Simulation summary

formula, system, functional, remark, result
borophosphosilicate glass with a 3:2:14 molar ratio of boron to phosphorus to silicon (model composition Si28B6P4O75), "reaction B-O + HBr → B-Br + H-O of one molecule with one B-O bond, one reaction site chosen for a low transition state: 1.37 Å bond, attacked B 3-fold coordinated by O, leaving O linked to 1 B and 1 Si at 118° from the bond", rev-vdW-DF2 on r2SCAN+rVV10 geometries, the same calculation in r2SCAN+rVV10 missed its lab check on reaction energies; the glass is a bond-switching model; the attacked bond doesn't fully break, energy of the product minus that of the free molecule plus the empty glass 0.51 eV
"bare ZrN(100) following oxygen adsorption, 28.6 × 10¹⁴ cm⁻² O added", surface unit cell of 0.84 nm², RPBE//r2SCAN+rVV10, "a rebuilt layer, which a real surface needn't reach; its electronic state is in doubt; the slab may be too thin", surface work function 4.69 eV; shift in work function (ΔΦ) caused by the surface modification 2.56 eV